Si (001) (2×1 phase, H-capped elsewhere), band of the antisymmetric Si-H stretch of SiH3 bonded to Si (2 modes per cell) at the reacting site after the step Si2H6(g) → Si2H5* + H* (at the two atoms of one dimer (bare Si and bare Ge)), 2.4 nm² cell / r2SCAN+rVV10 (remark: not checked against measurements; this method's intensities are noisy on Si and Ge, and weak ones by twofold or more; the product may have lower forms) / infrared intensity (per cell, field normal to the surface): 67 km/mol